First-principles data

When H₃PO₄-induced Ti–N bond rupture in the oxidized titanium nitride surface model TiF₃-NHTi(OH)₃ under aqueous conditions (3 added explicit waters, c(etchant) = 1 mol/L, via initial addition of the new group to the metal) is calculated with ωB97M-V/C-PCM//B3LYP-D4 (remark: this method missed its lab check; no saddle was found, so a constrained structure stands in for it; includes the metal's uptake of water; the metal may hold too few waters; forms with a further bridge, which can be much lower, were left out), the relative free energy of TS2 at 25 °C (Ti-N cleavage, separated reactants taken as zero) is -85.7 kJ/mol.

We ran PBE0-D3(BJ)/SMD//B3LYP-D4 on the cleavage of the Si–Cl bond in Si(SiH₃)₃–Cl (a cluster model of halogen-etched silicon) by NH₃ in aqueous solution (associative attack at 1 molar etchant, with 3 more water molecules included explicitly) (remark: this method missed its lab check; no saddle was found, so a constrained structure stands in for it) and found that its relative free energy of TS2 at 25 °C (Si-Cl cleavage, separated reactants taken as zero) is 41.4 kJ/mol.

When the aqueous cleavage of the Si-O bond of Si(SiH3)3-OH (a cluster model of silicon) by F⁻ (associative attack at 1 molar etchant, with 3 more water molecules included explicitly) is calculated with ωB97M-V/SMD//B3LYP-D4 (remark: this method missed its lab check; in ωB97M-V/SMD it lies below a neighboring minimum, so is no barrier from that side), the ΔG‡ of TS2 (Si–O scission with 2 H transfers, 25 °C) measured from the separated reactants is 80.4 kJ/mol.

We ran LC-ωPBE-D3(BJ)/SMD//B3LYP-D4 on the aqueous cleavage of the Si-Ge bond of SiH-Ge at a corner of a ten-atom cage cut from silicon and capped with H, as on a (111) face, with Si elsewhere (a cluster model of SiGe) by water (extra explicit H2O: 3, medium: pure water, mechanism: associative) (remark: this method missed its lab check; no saddle was found, so a constrained structure stands in for it) and found that its relative free energy of TS2 at 25 °C (Si-Ge cleavage, separated reactants taken as zero) is 140.6 kJ/mol.

When HF-mediated Si–O bond cleavage of Si(OH)F₂-OH in water (associative attack at 1 molar etchant, with 3 more water molecules included explicitly) is calculated with LC-ωPBE-D3(BJ)/SMD//B3LYP-D4 (remark: this method missed its lab check; in ωB97M-V/SMD it lies below a neighboring minimum, so is no barrier from that side), the Gibbs energy ΔG of transition state 2 (transfer of hydrogen) relative to the infinitely separated reactants at 25 °C is 10.0 kJ/mol.

When wet-etch cleavage of the B–N linkage in B(NH₂)₂–NHB(NH₂)₂ by HF₂⁻ in aqueous solution, a cluster model for boron nitride (associative attack at 1 molar etchant, with 3 more water molecules included explicitly) is calculated with ωB97M-V/SMD//B3LYP-D4 (remark: this method missed its lab check; in ωB97M-V/SMD it lies below a neighboring minimum, so is no barrier from that side), the Gibbs energy ΔG of transition state 2 (transfer of hydrogen) relative to the infinitely separated reactants at 25 °C is 51.9 kJ/mol and the ΔG‡ for H transfer via TS3 measured from the separated reactants at 25 °C is 50.0 kJ/mol.

We ran r²SCAN-D4/SMD//B3LYP-D4 on the aqueous cleavage of the Si-O bond of Si(C(CH3)3)(OH)2-OSiH3 (a cluster model of a low-k film or a silane's monolayer) by HF (3 further explicit waters, etchant at 1 mol/L, associative path) (remark: this method missed its lab check; in ωB97M-V/SMD it lies below a neighboring minimum, so is no barrier from that side) and found that its Gibbs energy ΔG of transition state 2 (transfer of hydrogen) relative to the infinitely separated reactants at 25 °C is 57.3 kJ/mol and its Gibbs free energy change from the isolated reactants to transition state 3 (silicon–oxygen bond scission) at 25 °C is 57.9 kJ/mol.

We ran LC-ωPBE-D3(BJ)/SMD//B3LYP-D4 on Si–Sb bond breaking in the Sb-doped Si model cluster Si(OH)₃–SbH₂ by OH⁻ in water (associative attack at 1 molar etchant, with 3 more water molecules included explicitly) (remark: this method missed its lab check; in ωB97M-V/SMD it lies below a neighboring minimum, so is no barrier from that side) and found that its relative free energy of TS2 at 25 °C (Si-Sb cleavage, separated reactants taken as zero) is 7.6 kJ/mol.

We ran ωB97M-V/C-PCM//B3LYP-D4 on the cleavage of the Zr–O bond by H₂O₂ (O–O bond retained) in water for the Zr(OH)F₂-OZr(OH)₃ cluster model of ZrO₂ (3 added explicit waters, c(etchant) = 1 mol/L, via initial addition of the new group to the metal) (remark: this method missed its lab check; in ωB97M-V/SMD it lies below a neighboring minimum, so is no barrier from that side; includes the metal's uptake of water; the metal may hold too few waters; forms with a further bridge, which can be much lower, were left out) and found that its Gibbs energy ΔG of transition state 2 (transfer of hydrogen) relative to the infinitely separated reactants at 25 °C is -143.2 kJ/mol.

We ran LC-ωPBE-D3(BJ)/SMD//B3LYP-D4 on the aqueous Sn(OH)₃-OSn(OH)₃ + HF reaction (Sn–O cleavage, SnO₂ cluster model) (6 added explicit waters, c(etchant) = 1 mol/L, via initial addition of the new group to the metal) (remark: this method missed its lab check; in ωB97M-V/SMD it lies below a neighboring minimum, so is no barrier from that side; includes the metal's uptake of water; the metal may hold too few waters; forms with a further bridge, which can be much lower, were left out) and found that its G(TS2, 2 H transfers) − G(separated reactants) at 25 °C is -85.8 kJ/mol.

We ran r²SCAN-D4/SMD//B3LYP-D4 on the aqueous cleavage of the Ge-O bond of Ge(OH)3-OSiH3 (a cluster model of SiGe's oxide) by acid hydrolysis with H3O⁺ (no further explicit waters, etchant at 1 mol/L, associative path) (remark: this method missed its lab check; the vibrations don't confirm a saddle; with so few waters the separated reactants lie too high, so the etchant seems too reactive) and found that its relative free energy of TS2 at 25 °C (Ge-O cleavage, separated reactants taken as zero) is 44.6 kJ/mol.

We ran r²SCAN-D4/SMD//B3LYP-D4 on the aqueous cleavage of the Si-O bond of Si(CH=CH2)(CH3)2-OSiH3 (a cluster model of a silylated oxide or low-k film) by water (helped by H3PO4) (associative attack at 1 molar etchant, with 3 more water molecules included explicitly) (remark: this method missed its lab check; in ωB97M-V/SMD it lies below a neighboring minimum, so is no barrier from that side) and found that its ΔG‡ of TS2 (Si–O scission with 2 H transfers, 25 °C) measured from the separated reactants is 105.6 kJ/mol.